DFT results

We ran DD-PBE0 on HSE06 geometries on Ga on Zn's site next to Zn on Ga's site in InGaZnO4 in P2/m (Ga and Zn ordered in rows, charge +1, spin 1/2, about C1 symmetry) and found that its total spin population on the Ga atoms is -0.01 electrons, its total spin population on the In atoms is 0.00 electrons, its total spin population on the O atoms is 1.00 electrons and its total spin population on the Zn atoms is 0.02 electrons.

When Mn on Ga's site in wurtzite GaN in P63mc (charge 0, spin 2, about C3v symmetry) is calculated with DD-PBE0 on HSE06 geometries, the total spin population on the Ga atoms is 0.11 electrons, the total spin population on the Mn atoms is 3.75 electrons and the total spin population on the N atoms is 0.14 electrons.